HSE06 gives orthorhombic cesium dysprosium cadmium sulfide CsDyCdS₃ (space group Cmcm) (remark: 4f levels left out) a calculated VBM–CBM gap of 3.7 eV.
HSE06 gives tetragonal Al₂Be₃Si₃As₈ (space group P-4) a calculated VBM–CBM gap of 1.5 eV.
HSE06 predicts that cubic yttrium silver palladium oxide YAgPd₆O₈ (space group Pm-3) has a calculated VBM–CBM gap of 0.5 eV.
HSE06 predicts that cubic yttrium scandium oxide Y₃ScO₆ (space group Ia-3) has a calculated VBM–CBM gap of 5.4 eV.
r2SCAN gives monoclinic FeZnSi₂N₄ (space group P2₁) a calculated VBM–CBM gap of 1.1 eV.
r2SCAN+rVV10 predicts that β-vanadium pentoxide (space group P2₁/m) has a calculated VBM–CBM gap of 1.8 eV. Experimentally, V2O5 (Pmmn) has a band gap of 2.3 eV.
HSE06 predicts that orthorhombic Cu₂AsPS₄ (space group Pmn2₁) has a calculated VBM–CBM gap of 1.0 eV.
r2SCAN+rVV10 gives LiLu2AgO4 (space group P2/m) a calculated VBM–CBM gap of 3.1 eV.
HSE06 predicts that Ag2SiO3 (space group P212121) has a calculated VBM–CBM gap of 2.0 eV.
r2SCAN+rVV10 gives rhombohedral sodium lead tungsten sulfide NaPb₁₂WS₁₄ (space group R-3) a calculated VBM–CBM gap of 0.2 eV.
HSE06 predicts that RbHfAsS (space group R3m) has a calculated VBM–CBM gap of 1.0 eV.
r2SCAN predicts that tetragonal ordered Ta₀.₅Nb₀.₅ (space group P4/nmm) has a calculated VBM–CBM gap of 0.0 eV.
HSE06 predicts that Li4Ba2CaSi2N6 (space group C2/m) has a calculated VBM–CBM gap of 3.0 eV.
HSE06 predicts that rhombohedral ordered In₀.₂Al₀.₈Sb₀.₈As₀.₂ (space group R3m) has a calculated VBM–CBM gap of 1.1 eV.
PBEsol predicts that carobbiite (potassium fluoride) has a calculated VBM–CBM gap of 6.2 eV. In experiments on KF (Fm-3m), the band gap is 10.8 eV.
r2SCAN predicts that orthorhombic intermetallic ScNiGa₂ (space group Cmcm) has a calculated VBM–CBM gap of 0.0 eV.
r2SCAN+rVV10 predicts that Ba4C7 (space group P212121) has a calculated VBM–CBM gap of 1.3 eV.
HSE06+D3 predicts that CuInSi2P4 (space group I-42m) has a calculated VBM–CBM gap of 1.0 eV.
HSE06+D3 predicts that monoclinic PbAsO₂I (space group Cc) has a calculated VBM–CBM gap of 2.7 eV.
r2SCAN predicts that IrAs2 (space group Fdd2) has a calculated VBM–CBM gap of 0.6 eV. In experiments on IrAs2 (P21/c), the optical gap is 1.0 eV (298 K, approximate).
r2SCAN+rVV10 predicts that tetragonal MgY₂As₂Te (space group P4/nmm) has a calculated VBM–CBM gap of 0.0 eV.
HSE06 gives tetragonal Cu₂S (copper(I) sulfide) (space group P4₃2₁2) a calculated VBM–CBM gap of 1.8 eV. In the lab, Cu2S (P21/c) shows a band gap of 1.2 eV (p-type).
HSE06 predicts that orthorhombic-I hafnium oxide (space group Pbca) has a calculated VBM–CBM gap of 6.0 eV. In experiments on HfO2 (phase not stated), the band gap is 5.9 eV.
DD-RSH-CAM with spin-orbit coupling gives trigonal zinc beryllium telluride ZnBe₃Te₄ (space group P3m1) a calculated VBM–CBM gap of 2.4 eV.